vacant O site with 2 additional F near the a-SiO2/a-InGaZnO4 interface (model #2), in the amorphous SiO2, 5.7 Å away from interface 2
functional: HSE06
remark: one site in one model; a lower state of another sort isn't counted; not checked against measurements
F binding energy, positive when bound, referenced to 2 separate F_i 5.4 Å into a-SiO2, EF at the VBM of a-InGaZnO4: 3.86 eV
F binding energy, positive when bound, referenced to 2 separate F_i 5.4 Å into a-SiO2, EF at mid-gap of a-InGaZnO4: 6.48 eV